Calculated properties

compound, space group, functional, B0 [GPa]
FeGeMo, F-43m, r²SCAN+rVV10, 224
CaPb3S4, Pm-3m, r2SCAN meta-GGA, 59
GaLuMgO4, R3m, r2SCAN meta-GGA, 164
ordered MgTe0.5S0.5, Pna21, r²SCAN+rVV10, 49